DFT results

* ordered LiBr₀.₅Cl₀.₅ (P4/mmm): r²SCAN volume 18.4 Å³ per atom
* AlLiS₂ (P3m1), +1.5% biaxial strain in the (0001) plane: HSE calculated band gap 2.54 eV